First-principles data

* Q³ α-cristobalite SiO₂(101) surface (4.9 SiOH nm⁻²), band of the antisymmetric deformation of CH3 bonded to Hf (2 modes per cell) at the reacting site after the step O-H* + Hf(MeCp)2Me(OMe) → O-Hf(MeCp)2Me* + MeOH, cell area 1.6 nm²: DFT (PBEsol) (remark: not checked against measurements; the product may have lower forms; rough, from few k-points) IR intensity per cell summed over both in-plane directions 2.0 km/mol